Computed values

When a neutral silver monovacancy in MgAg2Ga5 [Pbam, No. 55] (simulation box of 32 atoms) is calculated with PBEsol, the mean outward shift of the defect site's first shell of neighbours is -0.118 Å and the largest shift of a host atom is 0.902 Å.
When tin-site vanadium in SrSnS3 [R-3, No. 148] (on 1 of 6 sublattice sites) is calculated with LDA (remark: doubtful: it includes the strain energy of another functional's geometry), the substitution energy is -0.78 eV.